Simulation summary

C10H22O4SeSn2 in P-1; r2SCAN+rVV10; theoretical monolayer band gap: 4.05 eV; theoretical Eg,dir (monolayer): 4.05 eV; theoretical SOC-included band gap Eg of the monolayer: 4.05 eV
zinc-blende GaAs in F-43m, In on Ga's site next to a vacancy of As; hybrid DFT (HSE06); (1+/1-) CTL above the VBM: 0.83 eV; (1+/1-) CTL below the CBM: 0.51 eV; (1-/2-) CTL above the VBM: 1.30 eV; (1-/2-) CTL below the CBM: 0.04 eV